| compound | space group | functional | result |
|---|---|---|---|
| orthorhombic Ba2 N1 O3 Ta1 | Immm | r2SCAN | mean Ba Bader volume 23.7 Å^3; mean Ta Bader volume 9.3 Å^3; mean O Bader volume 14.4 Å^3; mean N Bader volume 13.6 Å^3 |
| LaYSc2Se4 | P2/m | r2SCAN | mean La Bader volume 22.5 Å^3; mean Y Bader volume 16.7 Å^3; mean Sc Bader volume 11.9 Å^3; mean Se Bader volume 30.6 Å^3 |
| orthorhombic Co3 Fe1 La2 | Cmcm | r2SCAN | mean La Bader volume 20.6 Å^3; mean Co Bader volume 16.3 Å^3; mean Fe Bader volume 14.8 Å^3 |
| orthorhombic Cs2 Mn1 Se2 | Ibam | r2SCAN+rVV10 | mean Cs Bader volume 40.0 Å^3; mean Mn Bader volume 14.2 Å^3; mean Se Bader volume 41.6 Å^3 |